Calculated properties

Boltzmann equation in r2SCAN+U gives NiMgO2 (R-3m) (temperature: 300, grain: 20) (remark: without scattering by spins) a mean lattice thermal conductivity at 300 K by the Boltzmann equation in r2SCAN+U of 25.80 W/(m K), a lattice thermal conductivity in its worst direction at 300 K by the Boltzmann equation in r2SCAN+U of 22.69 W/(m K), a ratio of the best direction's lattice thermal conductivity to the worst's at 300 K by the Boltzmann equation in r2SCAN+U of 1.21 and a mean lattice thermal conductivity in r2SCAN+U at 300 K in grains of 20 nm of 9.7 W/(m K).
Boltzmann equation in r2SCAN+U predicts that ZnPt3O7 (Pmn21) (temperature: 300) has a mean lattice thermal conductivity at 300 K by the Boltzmann equation in r2SCAN+U of 31.82 W/(m K), a lattice thermal conductivity in its worst direction at 300 K by the Boltzmann equation in r2SCAN+U of 11.70 W/(m K), a ratio of the best direction's lattice thermal conductivity to the worst's at 300 K by the Boltzmann equation in r2SCAN+U of 5.13, a mean width of the phonons, as a share of their frequency, at 300 K by the Boltzmann equation in r2SCAN+U of 0.60 % and a share of the lattice thermal conductivity that is tunnelling between modes at 300 K by the Boltzmann equation in r2SCAN+U of 1.00 %.
Boltzmann equation in r2SCAN+U gives CuZn2As2O6 (Pbam) (temperature: 300) (remark: without scattering by spins) a mean lattice thermal conductivity at 300 K by the Boltzmann equation in r2SCAN+U of 1.61 W/(m K), a lattice thermal conductivity in its worst direction at 300 K by the Boltzmann equation in r2SCAN+U of 1.40 W/(m K) and a ratio of the best direction's lattice thermal conductivity to the worst's at 300 K by the Boltzmann equation in r2SCAN+U of 1.33.
Boltzmann equation in r2SCAN+U predicts that NiMg2O3 (Immm) (temperature: 300, grain: 20) (remark: without scattering by spins) has a mean lattice thermal conductivity at 300 K by the Boltzmann equation in r2SCAN+U of 32.52 W/(m K), a lattice thermal conductivity in its worst direction at 300 K by the Boltzmann equation in r2SCAN+U of 28.22 W/(m K), a ratio of the best direction's lattice thermal conductivity to the worst's at 300 K by the Boltzmann equation in r2SCAN+U of 1.25 and a mean lattice thermal conductivity in r2SCAN+U at 300 K in grains of 20 nm of 9.0 W/(m K).
Boltzmann equation in r2SCAN+U predicts that Fe3Ge2O8 (C2/m) (temperature: 300) (remark: without scattering by spins) has a mean lattice thermal conductivity at 300 K by the Boltzmann equation in r2SCAN+U of 8.25 W/(m K), a lattice thermal conductivity in r2SCAN+U at 300 K in the worst direction of 3.95 W/(m K) and a ratio of the lattice thermal conductivity in r2SCAN+U at 300 K in the best direction to that in the worst of 4.
Boltzmann equation in r2SCAN+U gives delafossite CuRhO2 (R-3m) (temperature: 300) a mean lattice thermal conductivity at 300 K by the Boltzmann equation in r2SCAN+U of 73.42 W/(m K), a lattice thermal conductivity in its worst direction at 300 K by the Boltzmann equation in r2SCAN+U of 67.98 W/(m K), a ratio of the best direction's lattice thermal conductivity to the worst's at 300 K by the Boltzmann equation in r2SCAN+U of 1.12, a mean width of the phonons, as a share of their frequency, at 300 K by the Boltzmann equation in r2SCAN+U of 0.73 % and a share of the lattice thermal conductivity that is tunnelling between modes at 300 K by the Boltzmann equation in r2SCAN+U of 0.10 %.
Boltzmann equation in r2SCAN+U gives TiPt3O8 (P-1) (temperature: 300, grain: 50) a mean lattice thermal conductivity at 300 K by the Boltzmann equation in r2SCAN+U of 28.25 W/(m K), a lattice thermal conductivity in its worst direction at 300 K by the Boltzmann equation in r2SCAN+U of 13.11 W/(m K), a ratio of the best direction's lattice thermal conductivity to the worst's at 300 K by the Boltzmann equation in r2SCAN+U of 3.60, a mean width of the phonons, as a share of their frequency, at 300 K by the Boltzmann equation in r2SCAN+U of 0.63 %, a share of the lattice thermal conductivity that is tunnelling between modes at 300 K by the Boltzmann equation in r2SCAN+U of 0.70 % and a mean lattice thermal conductivity in r2SCAN+U at 300 K in grains of 50 nm of 7.8 W/(m K).
Boltzmann equation in r2SCAN+U gives Ag7Co7Au6Rh6O26 (R-3) (temperature: 300, grain: 50) a mean lattice thermal conductivity at 300 K by the Boltzmann equation in r2SCAN+U of 20.05 W/(m K), a lattice thermal conductivity in its worst direction at 300 K by the Boltzmann equation in r2SCAN+U of 16.85 W/(m K), a ratio of the best direction's lattice thermal conductivity to the worst's at 300 K by the Boltzmann equation in r2SCAN+U of 1.28, a mean width of the phonons, as a share of their frequency, at 300 K by the Boltzmann equation in r2SCAN+U of 0.47 % and a mean lattice thermal conductivity in r2SCAN+U at 300 K in grains of 50 nm of 8.8 W/(m K).
Boltzmann equation in r2SCAN+U predicts that Cu2PbO2 (C2/c) (temperature: 300) has a mean lattice thermal conductivity at 300 K by the Boltzmann equation in r2SCAN+U of 2.77 W/(m K), a lattice thermal conductivity in its worst direction at 300 K by the Boltzmann equation in r2SCAN+U of 2.47 W/(m K), a ratio of the best direction's lattice thermal conductivity to the worst's at 300 K by the Boltzmann equation in r2SCAN+U of 1.34, a mean width of the phonons, as a share of their frequency, at 300 K by the Boltzmann equation in r2SCAN+U of 2.19 % and a share of the lattice thermal conductivity that is tunnelling between modes at 300 K by the Boltzmann equation in r2SCAN+U of 5.93 %.
Boltzmann equation in r2SCAN+U predicts that beryllium tungstate (P-43m) (temperature: 300, grain: 20) has a mean lattice thermal conductivity at 300 K by the Boltzmann equation in r2SCAN+U of 26.93 W/(m K), a lattice thermal conductivity in its worst direction at 300 K by the Boltzmann equation in r2SCAN+U of 26.93 W/(m K), a ratio of the best direction's lattice thermal conductivity to the worst's at 300 K by the Boltzmann equation in r2SCAN+U of 1.00, a mean width of the phonons, as a share of their frequency, at 300 K by the Boltzmann equation in r2SCAN+U of 0.92 %, a share of the lattice thermal conductivity that is tunnelling between modes at 300 K by the Boltzmann equation in r2SCAN+U of 1.09 % and a mean lattice thermal conductivity in r2SCAN+U at 300 K in grains of 20 nm of 6.9 W/(m K).
Boltzmann equation in r2SCAN+U predicts that delafossite silver cobaltite (R-3m) (temperature: 300) has a mean lattice thermal conductivity at 300 K by the Boltzmann equation in r2SCAN+U of 79.08 W/(m K), a lattice thermal conductivity in r2SCAN+U at 300 K in the worst direction of 42.09 W/(m K), a ratio of the lattice thermal conductivity in r2SCAN+U at 300 K in the best direction to that in the worst of 2.3, a mean width of the phonons, as a share of their frequency, in r2SCAN+U at 300 K of 0.4 % and a share of the lattice thermal conductivity that is tunnelling between modes at 300 K by the Boltzmann equation in r2SCAN+U of 0.00 %.
Boltzmann equation in r2SCAN+U predicts that TiPt2O6 (P42/mnm) (temperature: 300) has a mean lattice thermal conductivity at 300 K by the Boltzmann equation in r2SCAN+U of 29.84 W/(m K), a lattice thermal conductivity in its worst direction at 300 K by the Boltzmann equation in r2SCAN+U of 26.64 W/(m K), a ratio of the best direction's lattice thermal conductivity to the worst's at 300 K by the Boltzmann equation in r2SCAN+U of 1.36, a mean width of the phonons, as a share of their frequency, at 300 K by the Boltzmann equation in r2SCAN+U of 0.78 % and a share of the lattice thermal conductivity that is tunnelling between modes at 300 K by the Boltzmann equation in r2SCAN+U of 1.18 %.
Boltzmann equation in r2SCAN+U predicts that Cr12Ni8TlCs7O48 (R3) (temperature: 300) (remark: without scattering by spins) has a mean lattice thermal conductivity at 300 K by the Boltzmann equation in r2SCAN+U of 0.91 W/(m K), a lattice thermal conductivity in its worst direction at 300 K by the Boltzmann equation in r2SCAN+U of 0.89 W/(m K) and a ratio of the best direction's lattice thermal conductivity to the worst's at 300 K by the Boltzmann equation in r2SCAN+U of 1.07.
Boltzmann equation in r2SCAN+U+rVV10 predicts that mercury(I) tungstate (C2/c) (temperature: 300) has a mean lattice thermal conductivity at 300 K by the Boltzmann equation in r2SCAN+U of 2.28 W/(m K), a lattice thermal conductivity in its worst direction at 300 K by the Boltzmann equation in r2SCAN+U of 1.00 W/(m K), a ratio of the best direction's lattice thermal conductivity to the worst's at 300 K by the Boltzmann equation in r2SCAN+U of 4.06, a mean width of the phonons, as a share of their frequency, at 300 K by the Boltzmann equation in r2SCAN+U of 2.71 % and a share of the lattice thermal conductivity that is tunnelling between modes at 300 K by the Boltzmann equation in r2SCAN+U of 7.50 %.
Boltzmann equation in r2SCAN+U gives W3Ni2Cs2O12 (P213) (temperature: 300) (remark: without scattering by spins) a mean lattice thermal conductivity at 300 K by the Boltzmann equation in r2SCAN+U of 0.78 W/(m K), a lattice thermal conductivity in its worst direction at 300 K by the Boltzmann equation in r2SCAN+U of 0.78 W/(m K) and a ratio of the best direction's lattice thermal conductivity to the worst's at 300 K by the Boltzmann equation in r2SCAN+U of 1.00.